rev-vdW-DF2 predicts that CH₃OH on Al/Cu-terminated η2-CuAl(001) (axis setting b < c < a) (remark: this method missed its lab check on binding energies) has a ΔG_ads (harmonic approximation, 200 °C, 10 Pa) of 0.21 eV, a ΔG_ads (harmonic approximation, 300 °C, 10 Pa) of 0.44 eV and a ΔG_ads (harmonic approximation, 400 °C, 10 Pa) of 0.67 eV.

optB88-vdW//rev-vdW-DF2 predicts that Al(N(CH3)2)2(acac) adsorbed on Al-terminated NiAl(100) (acac: acetylacetonate) (remark: the same calculation in rev-vdW-DF2 missed its lab check on binding energies) has a ΔG_ads (harmonic approximation, 200 °C, 10 Pa) of -2.55 eV, a ΔG_ads (harmonic approximation, 300 °C, 10 Pa) of -2.19 eV and a ΔG_ads (harmonic approximation, 400 °C, 10 Pa) of -1.83 eV.

optB88-vdW//rev-vdW-DF2 gives CO₂ adsorbed on the (101̄1) facet of Ni₂Al₃ with Al as the terminating layer (remark: the same calculation in rev-vdW-DF2 missed its lab check on binding energies) a ΔG_ads (harmonic approximation, 200 °C, 10 Pa) of -0.79 eV, a ΔG_ads (harmonic approximation, 300 °C, 10 Pa) of -0.54 eV and a ΔG_ads (harmonic approximation, 400 °C, 10 Pa) of -0.29 eV.

rev-vdW-DF2 predicts that the Al(CH₃CH(CH₂)CH₃)2Br adsorbate on the Al-terminated ZrAl₃(110) surface (D0₂₃ structure) (remark: this method missed its lab check on binding energies; some starts fell apart, so it may be short-lived) has a ΔG_ads (harmonic approximation, 200 °C, 10 Pa) of -0.25 eV, a ΔG_ads (harmonic approximation, 300 °C, 10 Pa) of 0.05 eV and a ΔG_ads (harmonic approximation, 400 °C, 10 Pa) of 0.35 eV.